HfO2 (Pca21), La on Hf's site next to Si on Hf's site, charge 0, spin 1/2, about C1 symmetry, nucleus: Hf with 7 O at 2.06 to 2.20 Å, 2.14 Å from the atom with the most spin | DD-PBE0 on HSE06 geometries (remark: a lower, rearranged state exists; the electron may be partly the host's own) | local spin population from Voronoi analysis: -0.008 electrons
zinc-blende SiGe (F-43m), interstitial F next to interstitial O, an ordered alloy, charge 0, spin 1/2, about Cs symmetry, nucleus: Ge with 3 Si at 2.38 to 2.40 Å and 1 O at 2.61 Å, with the most spin | DD-PBE0 on HSE06 geometries (remark: this charge is never the stable one; sensitive to the k-mesh) | local spin population from Voronoi analysis: 0.300 electrons
GaAs (gallium arsenide), defect pair of a Ga-site vacancy and an As antisite on the Ga site (V(Ga)–As(Ga)), charge -2, spin 1/2, about Cs symmetry, nucleus: Ga with 4 As at 2.45 to 2.46 Å, 10.23 Å from the atom with the most spin, mean of 2 alike | r²SCAN on HSE06 geometries | local spin population from Voronoi analysis: 0.008 electrons
monoclinic ZrO2 (P21/c), Nb on Zr's site next to a vacancy of O, charge +2, spin 1/2, on the O site with 3 Zr at a mean 2.09 Å, about C1 symmetry, nucleus: Nb with 6 O at 1.93 to 2.24 Å, part of the defect and with the most spin | r²SCAN on HSE06 geometries | local spin population from Voronoi analysis: 0.643 electrons
cubic Y2O3 (Ia-3), Sb on Y's site, charge +1, spin 1/2, on the Y site with 6 O at a mean 2.28 Å, about C3 symmetry, nucleus: Y with 6 O at 2.24 to 2.36 Å, 3.52 Å from the atom with the most spin, mean of 3 alike | HSE (remark: this charge is never the stable one) | local spin population from Voronoi analysis: 0.005 electrons | d-orbital spin population in the atom's PAW sphere: 0.004 electrons | f-electron spin density integrated over the atomic PAW sphere: 0.001 electrons
4H-silicon carbide (No. 186), defect pair of a P dopant on a Si site and a Mg dopant on a Si site (P(Si)–Mg(Si)), 4H polytype, charge 0, spin 1/2, on the quasi-cubic site of Si and the quasi-cubic site of Si, about C1 symmetry, nucleus: Si with 4 C at 1.85 to 1.89 Å, 1.85 Å from the atom with the most spin | r²SCAN on HSE06 geometries | local spin population from Voronoi analysis: -0.001 electrons
Si (silicon), defect pair of Te on a lattice site and B on a lattice site (Te(Si)–B(Si)), charge 0, spin 1/2, about Cs symmetry, nucleus: Si with 3 Si at 2.34 Å and 1 Te at 2.64 Å, 4.21 Å from the atom with the most spin | HSE (remark: the cell is far too small for this state; sensitive to the k-mesh) | local spin population from Voronoi analysis: 0.068 electrons | atomic s spin population ρs (PAW sphere): 0.001 electrons | p-projected spin magnetization within the atom's PAW sphere: 0.021 electrons | d-orbital spin population in the atom's PAW sphere: 0.001 electrons
GaP (gallium phosphide), Ti dopant on a Ga site (Ti(Ga)), charge -1, spin 1, about Td symmetry, nucleus: Ga with 4 P at 2.35 to 2.36 Å, 7.72 Å from the atom with the most spin, mean of 12 alike | r²SCAN on HSE06 geometries | local spin population from Voronoi analysis: 0.001 electrons
HfZrO4 (HZO) (No. 7), W dopant on a Hf site (W(Hf)), polar orthorhombic phase, Hf and Zr in alternate (001) planes, charge -1, spin 3/2, about C1 symmetry, nucleus: Zr with 7 O at 2.05 to 2.24 Å, 3.41 Å from the atom with the most spin | r²SCAN on HSE06 geometries | local spin population from Voronoi analysis: 0.011 electrons